Simulation summary

According to r²SCAN, the (11-20) surface of Ga4BAs4Sb (R3m) (3.9 Å film) has a ⟨dNN⟩ of 2.297 Å, a z_max − z_min of the slab's atomic positions of 3.131 Å and a shortest interatomic contact of 1.985 Å.

At the GGA-PBEsol level, the (100) surface of TmFe4Si2 (P42/mnm) (6.9 Å film) shows a ⟨dNN⟩ of 2.346 Å, a z_max − z_min of the slab's atomic positions of 6.716 Å and a shortest interatomic contact of 2.224 Å.